DFT results

S on O's site in alpha-quartz SiO2 [P3221] (charge +1, spin 1/2, about C1 symmetry) was studied in DD-PBE0 on HSE06 geometries, where its summed spin population Σρ(O) equals 0.14 electrons, its summed spin population Σρ(S) equals 0.87 electrons and its summed spin population Σρ(Si) equals -0.01 electrons.

An antimony dopant on a zinc site (Sb(Zn)) in wurtzite ZnO (charge state +2, total spin 1/2, approximate point group C3v) was studied in HSE06 (remark: this charge is never the stable one), where its summed spin population Σρ(O) equals 0.71 electrons, its summed spin population Σρ(Sb) equals 0.23 electrons and its summed spin population Σρ(Zn) equals 0.06 electrons.